According to HSE06, free-standing 2H-MoSe$_2$ monolayer containing Cr_Mo beside V_Se (remark: not checked against measurements) has an association energy (energy cost of separating the pair) for neutral defects of 0.54 eV.
According to HSE06, vanadium on Mo's site beside an adatom of H in free-standing monolayer 2H-MoTe2 (remark: the same atoms are lower as another defect; not checked against measurements) has an association energy (energy cost of separating the pair) for neutral defects of 1.04 eV.
According to r²SCAN+rVV10, Cr on Mo's site beside O on S's site in free-standing monolayer 2H-MoS2 (remark: not checked against measurements) has an association energy (energy cost of separating the pair) for neutral defects of -0.05 eV.
At the rev-vdW-DF2 level, Ga on B's site beside a vacancy of N in free-standing monolayer h-BN (remark: not checked against measurements) shows an association energy (energy cost of separating the pair) for neutral defects of 3.76 eV.
According to r2SCAN, Rh_Si-V_Si pair in cubic RhSi (rhodium monosilicide) (P2$_1$3, No. 198) (remark: not checked against measurements) has an association energy (energy cost of separating the pair) for Si vacancy and Rh on Si's site of 0.24 eV.
According to rev-vdW-DF2, Mo on W's site beside a vacancy of Se in free-standing monolayer 2H-WSe2 (remark: not checked against measurements) has an association energy (energy cost of separating the pair) for neutral defects of -0.04 eV.
At the r2SCAN level, Ta–Si vacancy pair in tetragonal Ta$_2$Si (ditantalum silicide) (I4/mcm, No. 140) (remark: not checked against measurements) shows an association energy (energy cost of separating the pair) for Si vacancy and Ta vacancy of 0.19 eV.
At the PBEsol level, Ni_Al-V_Al pair in orthorhombic Al$_3$Ni (Pnma, No. 62) (remark: not checked against measurements; its lowest form is Ni vacancy plus 2 × Ni on Al's site) shows an association energy (energy cost of separating the pair) for Ni vacancy and 2 × Ni on Al's site of 0.81 eV.
According to RPBE, Zr on Al's site paired with one Al vacancy in Al3Zr (Pm-3m) (remark: not checked against measurements) has an association energy (energy cost of separating the pair) for Al vacancy and Zr on Al's site of -0.06 eV.
According to PBEsol, Si_Mo-V_Mo pair in tetragonal Mo$_5$Si$_3$ (pentamolybdenum trisilicide) (I4/mcm, No. 140) (remark: not checked against measurements) has an association energy (energy cost of separating the pair) for Mo vacancy and Si on Mo's site of -0.20 eV.
At the PBEsol level, Ir–Si vacancy pair in orthorhombic IrSi (iridium monosilicide) (Pnma, No. 62) (remark: not checked against measurements; the perfect crystal would probably distort at 0 K; the crystal distorts easily, so it may depend on the cell; may not be converged with the cell's size) shows an association energy (energy cost of separating the pair) for Si vacancy and Ir vacancy of 0.54 eV.
According to r2SCAN, Cu on Al's site paired with one Al vacancy in CuAl2 (I4/mcm) (remark: not checked against measurements) has an association energy (energy cost of separating the pair) for Al vacancy and Cu on Al's site of 0.10 eV.
According to RPBE, Al-Ti divacancy in Al3Ti (I4/mmm) (D022 structure) (remark: not checked against measurements) has an association energy (energy cost of separating the pair) for Al vacancy and Ti vacancy of 0.33 eV.
According to r2SCAN, Al–Lu vacancy pair in cubic Al$_2$Lu (Fd-3m, No. 227) (remark: not checked against measurements) has an association energy (energy cost of separating the pair) for Al vacancy and Lu vacancy of 0.25 eV.
At the r2SCAN level, Si on Lu's site paired with one Lu vacancy in LuSi (Cmcm) (remark: not checked against measurements; its lowest form is 2 × Lu vacancy plus Si interstitial) shows an association energy (energy cost of separating the pair) for 2 × Lu vacancy and Si interstitial of 2.96 eV.
According to rev-vdW-DF2, a vacancy of Pt beside a vacancy of Se in free-standing monolayer 1T-PtSe2 (remark: depends on the cell's size; not checked against measurements) has an association energy (energy cost of separating the pair) for neutral defects of 0.94 eV.
According to PBEsol, Al–Ca vacancy pair in tetragonal Al$_4$Ca (I4/mmm, No. 139) (remark: not checked against measurements) has an association energy (energy cost of separating the pair) for Al vacancy and Ca vacancy of 0.13 eV.
According to r2SCAN, Al on Nb's site paired with one Nb vacancy in Al3Nb (I4/mmm) (D022 structure) (remark: not checked against measurements) has an association energy (energy cost of separating the pair) for Nb vacancy and Al on Nb's site of 0.15 eV.
At the RPBE level, Zr-Al divacancy in Zr3Al (Pm-3m) (remark: not checked against measurements) shows an association energy (energy cost of separating the pair) for Al vacancy and Zr vacancy of 0.17 eV.
According to RPBE, Ni–Si vacancy pair in orthorhombic NiSi (nickel monosilicide) (Pnma, No. 62) (remark: not checked against measurements) has an association energy (energy cost of separating the pair) for Si vacancy and Ni vacancy of 0.30 eV.
According to PBEsol, Si on W's site paired with one W vacancy in W5Si3 (I4/mcm) (remark: not checked against measurements) has an association energy (energy cost of separating the pair) for W vacancy and Si on W's site of -0.48 eV.
According to r2SCAN, Si_Ni-V_Ni pair in orthorhombic Ni$_2$Si (dinickel silicide) (Pnma, No. 62) (remark: not checked against measurements) has an association energy (energy cost of separating the pair) for Ni vacancy and Si on Ni's site of 0.27 eV.
At the r2SCAN level, Mo_Al-V_Al pair in rhombohedral Al$_5$Mo (R-3c, No. 167) (remark: not checked against measurements) shows an association energy (energy cost of separating the pair) for Al vacancy and Mo on Al's site of 0.04 eV.
According to HSE06, a vacancy of P beside a vacancy of P across the layer in free-standing monolayer phosphorene (remark: depends on the cell's size; not checked against measurements) has an association energy (energy cost of separating the pair) for neutral defects of 1.23 eV.